Formula	System	Functional	Remark	Result
α-cristobalite SiO2(101) at a single-silanol coverage of 4.9 groups/nm²	etch step (*O)SiF2(CH3) + HF(g) + NH3(g) → *OH + NH3(g) + SiF3(CH3)(g) (HF breaking the last Si-O back bond, with NH3 as the proton's relay), 1.63 nm² cell	r2SCAN+rVV10	a proton is already shared or passed in the adsorbed state; the saddle covers only a later part of the step	ΔZPE‡ (relative to the adsorbed state) -0.04 eV
Si(100)-(2×1):H (one H per dimer atom)	reaction Si-H* + Al(acac)3 → Si-Al(acac)2* + Hacac (ligand exchange on a hydrogen-ended surface), 1.18 nm² cell	r2SCAN+rVV10	crowded by its periodic images	zero-point correction to the barrier height measured from the adsorbed reactants 0.00 eV; ΔE_ZPE of the TS, referenced to infinitely separated reactants 0.00 eV